{"compound": "ordered Fe3Ge0.5Si0.5", "space_group": "P4/mmm", "method": "DFT (r2SCAN)", "density ρ [g/cc]": 7.78, "formation energy ΔE_cp relative to the most competing phases [meV atom⁻¹]": 36, "cohesive energy per atom [eV per atom]": 4.68, "D(E_F) [per eV per atom]": 0.63}
{"compound": "AlAsMgTe", "space_group": "P3m1", "method": "r²SCAN+rVV10", "density ρ [g/cc]": 4.29, "formation energy ΔE_cp relative to the most competing phases [meV atom⁻¹]": 189, "cohesive energy per atom [eV per atom]": 3.41}
{"compound": "B2Ta7", "space_group": "Cmmm", "method": "DFT (r2SCAN)", "density ρ [g/cc]": 15.80, "formation energy ΔE_cp relative to the most competing phases [meV atom⁻¹]": 26, "cohesive energy per atom [eV per atom]": 7.95, "D(E_F) [per eV per atom]": 0.73}
{"compound": "BCoW", "space_group": "Pnma", "method": "DFT (r2SCAN)", "density ρ [g/cc]": 13.92, "formation energy ΔE_cp relative to the most competing phases [meV atom⁻¹]": -16, "cohesive energy per atom [eV per atom]": 6.67, "D(E_F) [per eV per atom]": 0.20, "measured": "density 13.69 g/cm³"}
{"compound": "SrCaZnGeS5", "space_group": "Pca21", "method": "DFT (r2SCAN)", "density ρ [g/cc]": 3.44, "cohesive energy per atom [eV per atom]": 4.10}
{"compound": "BaHfWO6", "space_group": "Pnnm", "method": "DFT (r2SCAN)", "density ρ [g/cc]": 7.78, "formation energy ΔE_cp relative to the most competing phases [meV atom⁻¹]": 63, "cohesive energy per atom [eV per atom]": 6.83}
{"compound": "nickel(II) aluminate", "space_group": "P4122", "method": "DFT-PBEsol", "density ρ [g/cc]": 4.53, "formation energy ΔE_cp relative to the most competing phases [meV atom⁻¹]": 83, "measured": "NiAl2O4 (cubic, Fd-3m): density 4.45 g/cm³ (theoretical density)"}
{"compound": "Ni2WO6", "space_group": "P312", "method": "r²SCAN+U", "density ρ [g/cc]": 7.20, "formation energy ΔE_cp relative to the most competing phases [meV atom⁻¹]": 155}
{"compound": "NbO4Tc", "space_group": "I41md", "method": "DFT (r2SCAN)", "density ρ [g/cc]": 6.24, "formation energy ΔE_cp relative to the most competing phases [meV atom⁻¹]": 7, "cohesive energy per atom [eV per atom]": 6.30}
{"compound": "PrZn3MnN4", "space_group": "C2/m", "method": "DFT (r2SCAN)", "density ρ [g/cc]": 6.66, "formation energy ΔE_cp relative to the most competing phases [meV atom⁻¹]": 28, "D(E_F) [per eV per atom]": 0.08}
{"compound": "Co3NiPt5", "space_group": "Cmcm", "method": "DFT (r2SCAN)", "density ρ [g/cc]": 16.49, "formation energy ΔE_cp relative to the most competing phases [meV atom⁻¹]": -2, "cohesive energy per atom [eV per atom]": 5.40, "D(E_F) [per eV per atom]": 0.67}
{"compound": "AuCuSe5Ta2", "space_group": "P2/m", "method": "r²SCAN+rVV10", "density ρ [g/cc]": 8.18, "formation energy ΔE_cp relative to the most competing phases [meV atom⁻¹]": 158, "cohesive energy per atom [eV per atom]": 4.79, "D(E_F) [per eV per atom]": 0.36}
{"compound": "O3TcTl", "space_group": "Pm-3m", "method": "DFT (r2SCAN)", "density ρ [g/cc]": 9.42, "formation energy ΔE_cp relative to the most competing phases [meV atom⁻¹]": 117, "cohesive energy per atom [eV per atom]": 4.63, "D(E_F) [per eV per atom]": 0.38}
{"compound": "Co4GeNb5", "space_group": "Cm", "method": "DFT (r2SCAN)", "density ρ [g/cc]": 8.82, "formation energy ΔE_cp relative to the most competing phases [meV atom⁻¹]": 54, "cohesive energy per atom [eV per atom]": 5.68, "D(E_F) [per eV per atom]": 0.75}
{"compound": "C40F37In23", "space_group": "P-1", "method": "r²SCAN+rVV10", "density ρ [g/cc]": 4.42, "formation energy ΔE_cp relative to the most competing phases [meV atom⁻¹]": 19, "cohesive energy per atom [eV per atom]": 5.40, "D(E_F) [per eV per atom]": 0.00}
{"compound": "CoGeNS2", "space_group": "C2/m", "method": "r²SCAN+rVV10", "density ρ [g/cc]": 4.96, "formation energy ΔE_cp relative to the most competing phases [meV atom⁻¹]": 201, "cohesive energy per atom [eV per atom]": 4.21}
{"compound": "Co2Ge3Pd3", "space_group": "P63/mcm", "method": "DFT (r2SCAN)", "density ρ [g/cc]": 9.89, "formation energy ΔE_cp relative to the most competing phases [meV atom⁻¹]": 90, "cohesive energy per atom [eV per atom]": 4.42, "D(E_F) [per eV per atom]": 0.30}
{"compound": "RbCuMnSe2", "space_group": "I-4m2", "method": "DFT (r2SCAN)", "density ρ [g/cc]": 5.00, "formation energy ΔE_cp relative to the most competing phases [meV atom⁻¹]": -17, "cohesive energy per atom [eV per atom]": 3.55}
{"compound": "Cr4P3Sb2", "space_group": "P21", "method": "r²SCAN+rVV10", "density ρ [g/cc]": 5.65, "formation energy ΔE_cp relative to the most competing phases [meV atom⁻¹]": 93, "cohesive energy per atom [eV per atom]": 3.80, "D(E_F) [per eV per atom]": 0.61}
{"compound": "As4Ga3Mn", "space_group": "I-42m", "method": "DFT (r2SCAN)", "density ρ [g/cc]": 5.10, "formation energy ΔE_cp relative to the most competing phases [meV atom⁻¹]": 105, "cohesive energy per atom [eV per atom]": 3.25, "D(E_F) [per eV per atom]": 0.25}
{"compound": "P3Sr", "space_group": "C2/m", "method": "DFT (r2SCAN)", "density ρ [g/cc]": 3.36, "formation energy ΔE_cp relative to the most competing phases [meV atom⁻¹]": -30, "D(E_F) [per eV per atom]": 0.01}
{"compound": "CsCu4F12K", "space_group": "I-4m2", "method": "DFT (r2SCAN)", "density ρ [g/cc]": 4.16, "formation energy ΔE_cp relative to the most competing phases [meV atom⁻¹]": 5, "cohesive energy per atom [eV per atom]": 3.65}
{"compound": "BaO", "space_group": "R3c", "method": "DFT (r2SCAN)", "density ρ [g/cc]": 5.82, "cohesive energy per atom [eV per atom]": 5.04, "measured": "BaO (Fm-3m): cohesive energy 5.09 eV per atom; BaO (cubic, Fm-3m): density 5.992 g/cm³ (single crystal, 298 K)"}
{"compound": "MnO5SiY", "space_group": "C2/c", "method": "DFT (r2SCAN)", "density ρ [g/cc]": 4.63, "formation energy ΔE_cp relative to the most competing phases [meV atom⁻¹]": 19, "cohesive energy per atom [eV per atom]": 6.32}
{"compound": "BaGa4O7", "space_group": "P-31c", "method": "DFT (r2SCAN)", "density ρ [g/cc]": 5.72, "cohesive energy per atom [eV per atom]": 5.09}
{"compound": "Cu2MnO6Ti", "space_group": "P1", "method": "r²SCAN+U", "density ρ [g/cc]": 4.57, "formation energy ΔE_cp relative to the most competing phases [meV atom⁻¹]": 87}
{"compound": "nickel monocarbide", "space_group": "P-3m1", "method": "r²SCAN+rVV10", "density ρ [g/cc]": 6.24, "formation energy ΔE_cp relative to the most competing phases [meV atom⁻¹]": 41, "cohesive energy per atom [eV per atom]": 6.27, "D(E_F) [per eV per atom]": 0.56}
{"compound": "AlCoCs4Cu4F24Li2", "space_group": "P2/m", "method": "r²SCAN+U", "density ρ [g/cc]": 4.31, "formation energy ΔE_cp relative to the most competing phases [meV atom⁻¹]": -2}
{"compound": "Ge5Si3O16", "space_group": "P3121", "method": "DFT (r2SCAN)", "density ρ [g/cc]": 3.69, "formation energy ΔE_cp relative to the most competing phases [meV atom⁻¹]": 47, "cohesive energy per atom [eV per atom]": 5.51}
{"compound": "CuNiFeKrS4", "space_group": "C2/m", "method": "r²SCAN+rVV10", "density ρ [g/cc]": 4.07, "formation energy ΔE_cp relative to the most competing phases [meV atom⁻¹]": 84, "cohesive energy per atom [eV per atom]": 3.65, "D(E_F) [per eV per atom]": 0.31}
{"compound": "Y2MoO5", "space_group": "Pnma", "method": "DFT (r2SCAN)", "density ρ [g/cc]": 5.29, "formation energy ΔE_cp relative to the most competing phases [meV atom⁻¹]": 161, "cohesive energy per atom [eV per atom]": 6.62}
{"compound": "FeLi2S5Y2", "space_group": "P3m1", "method": "DFT (r2SCAN)", "density ρ [g/cc]": 3.34, "formation energy ΔE_cp relative to the most competing phases [meV atom⁻¹]": 41, "cohesive energy per atom [eV per atom]": 4.85}